Calculated properties

compound & case & theory & remark & isotropic value of the ⁶⁷Zn hyperfine A tensor [MHz] & principal ⁶⁷Zn HFCC (smallest in magnitude) [MHz] & zinc-67 principal hyperfine parameter A of intermediate magnitude [MHz] & largest-magnitude principal value of the ⁶⁷Zn hyperfine tensor [MHz] \\
\hline
amorphous gallium-zinc oxide (1:2 Ga:Zn) & Zn atom (neighbours O at 1.94, 1.99, 2.02 and 2.07 Å; nearest metal Ga at 3.00 Å; 3.81 Å from the defect) at interstitial H (charge 0; as H on metal; nearest metals Zn at 1.7 Å, Zn at 1.9 Å, Ga at 2.9 Å, Zn at 3.6 Å and Ga at 3.7 Å) & HSE06 on r2SCAN geometries & a learned potential made the glass; the structure isn't a minimum in HSE06; the isotropic part lacks core polarization; this form is never the stable one in HSE06 & -5.4 & -4.5 & -5.6 & -6.0 \\
amorphous phase of In-Ga-Zn-O with 1:3:6 cation stoichiometry & Zn atom (neighbours O at 1.84, 1.89 and 1.91 Å; nearest metal Zn at 2.97 Å; 4.65 Å from the defect) at an O vacancy (charge +1; the missing O was bonded to 1 Ga and 3 Zn; nearest metals Zn at 1.8 Å, Ga at 1.8 Å, Zn at 2.4 Å, Zn at 2.7 Å and Zn at 3.3 Å) & LAK on r2SCAN geometries & not checked against measurements; a learned potential made the glass; the isotropic part lacks core polarization; this form is never the stable one in HSE06 & 13.9 & 12.6 & 13.7 & 15.4 \\
amorphous InGaZnO4 & Zn atom (neighbours O at 1.90, 1.99 and 1.99 Å; nearest metal Zn at 2.65 Å; 1.78 Å from the defect) at an O vacancy (charge +1; the missing O was bonded to 1 Ga and 3 Zn; nearest metals Zn at 1.8 Å, Zn at 1.9 Å, Zn at 2.6 Å, Ga at 3.0 Å and In at 3.4 Å) & LAK on r2SCAN geometries & not checked against measurements; a learned potential made the glass; the isotropic part lacks core polarization; this form is never the stable one in HSE06 & 221 & 209 & 213 & 240 \\
amorphous Ga-Zn oxide (Ga:Zn = 1:5) & Zn atom (neighbours O at 1.89, 1.90 and 2.00 Å; nearest metal Zn at 2.65 Å; 1.94 Å from the defect) at an O vacancy (charge +1; the missing O was bonded to 4 Zn; nearest metals Zn at 1.8 Å, Zn at 1.9 Å, Zn at 2.0 Å, Zn at 2.4 Å and Zn at 3.1 Å) & HSE06 on r2SCAN geometries & not checked against measurements; a learned potential made the glass; the isotropic part lacks core polarization; this form is never the stable one in HSE06 & 203 & 189 & 193 & 226 \\
amorphous phase of In-Ga-Zn-O with 1:2:1 cation stoichiometry & Zn atom (neighbours O at 1.92, 1.93, 1.94 and 1.99 Å; nearest metal Ga at 3.01 Å; 4.82 Å from the defect) at an O vacancy (charge +1; the missing O was bonded to 2 Ga and 1 Zn; nearest metals Zn at 1.8 Å, Ga at 1.9 Å, Ga at 2.3 Å, Ga at 2.9 Å and Ga at 3.6 Å) & HSE06 on r2SCAN geometries & not checked against measurements; a learned potential made the glass; the isotropic part lacks core polarization; this form is never the stable one in HSE06 & 10.8 & 9.8 & 10.2 & 12.3 \\
amorphous In-Ga-Zn oxide (In:Ga:Zn = 1:1:4) & Zn atom (neighbours O at 1.93, 1.94 and 1.97 Å; H at 1.70 and 1.83 Å; nearest metal Zn at 2.65 Å; 1.7 Å from the defect) at an O vacancy holding two H (charge +1; as two H on metals; the missing O was bonded to 1 In and 3 Zn; nearest metals Zn at 1.8 Å, Zn at 1.9 Å, Zn at 2.1 Å, In at 2.6 Å and Ga at 3.2 Å) & LAK on r2SCAN geometries & a learned potential made the glass; the isotropic part lacks core polarization; this form is never the stable one in HSE06 & -49.0 & -34.7 & -46.7 & -65.5 \\
amorphous phase of In-Ga-Zn-O with 5:1:6 cation stoichiometry & Zn atom (neighbours O at 1.92, 1.93 and 2.04 Å; nearest metal In at 2.88 Å; 1.83 Å from the defect) at an O vacancy (charge +1; the missing O was bonded to 3 In and 1 Zn; nearest metals Zn at 1.8 Å, In at 2.3 Å, In at 2.5 Å, In at 2.8 Å and In at 2.9 Å) & HSE06 on r2SCAN geometries & not checked against measurements; a learned potential made the glass; it may ionize in a larger cell; the isotropic part lacks core polarization; this form is never the stable one in HSE06 & 215 & 206 & 208 & 230 \\
amorphous gallium-zinc oxide (1:1 Ga:Zn) & Zn atom (neighbours O at 1.88, 1.99, 2.04 and 2.13 Å; nearest metal Zn at 2.75 Å; 5.11 Å from the defect) at an O vacancy (charge +1; the missing O was bonded to 2 Ga and 1 Zn; nearest metals Zn at 1.9 Å, Ga at 2.1 Å, Ga at 2.3 Å, Ga at 3.2 Å and Zn at 3.2 Å) & HSE06 on r2SCAN geometries & not checked against measurements; a learned potential made the glass; it may ionize in a larger cell; the isotropic part lacks core polarization; this form is never the stable one in HSE06 & 23.3 & 22.5 & 23.0 & 24.4 \\
amorphous In-Ga-Zn oxide (In:Ga:Zn = 1:1:2) & Zn atom (neighbours O at 1.89, 1.98 and 1.98 Å; nearest metal Ga at 2.75 Å; 1.84 Å from the defect) at an O vacancy (charge +1; the missing O was bonded to 1 In, 1 Ga and 2 Zn; nearest metals Zn at 1.8 Å, Ga at 1.9 Å, In at 2.2 Å, Zn at 2.4 Å and In at 3.4 Å) & LAK on r2SCAN geometries & not checked against measurements; a learned potential made the glass; it may ionize in a larger cell; the isotropic part lacks core polarization; this form is never the stable one in HSE06 & 42.1 & 32.8 & 37.4 & 56.0 \\
amorphous In-Ga-Zn oxide (In:Ga:Zn = 1:3:2) & Zn atom (neighbours O at 1.93, 2.02, 2.03 and 2.32 Å; H at 1.82 Å; nearest metal Ga at 2.96 Å; 1.82 Å from the defect) at an O vacancy holding one H (charge 0; as H on metal; the missing O was bonded to 1 In, 1 Ga and 1 Zn; nearest metals Zn at 1.8 Å, Ga at 1.8 Å, In at 2.5 Å, Ga at 3.1 Å and Zn at 3.2 Å) & HSE06 on r2SCAN geometries & not checked against measurements; a learned potential made the glass; the isotropic part lacks core polarization; this form is never the stable one in HSE06 & 28.1 & 26.2 & 26.7 & 31.6 \\
amorphous indium-zinc oxide (1:3 In:Zn) & Zn atom (neighbours O at 1.92, 1.97 and 2.00 Å; nearest metal Zn at 2.49 Å; 2.06 Å from the defect) with the most spin in its sphere at an O vacancy (charge +1; the missing O was bonded to 1 In and 3 Zn; nearest metals Zn at 1.6 Å, In at 2.1 Å, Zn at 2.1 Å, Zn at 2.5 Å and Zn at 3.1 Å) & r2SCAN meta-GGA & not checked against measurements; a learned potential made the glass; it may ionize in a larger cell; the isotropic part lacks core polarization; this form is never the stable one in HSE06 & 216 & 206 & 209 & 232 \\